{"compound": "PtZr8", "space_group": "I4/mmm", "method": "PBEsol", "density of states N(E) averaged over approximately E_F ± 0.2 eV [states/eV per atom]": 1.486}
{"compound": "Cu2AgCo3", "space_group": "P3m1", "method": "PBEsol+DMFT", "largest screened d-shell local moment in the paramagnetic phase [μB]": 1.253, "largest instantaneous d-electron local moment [μB]": 1.748, "mass enhancement factor": 3.277}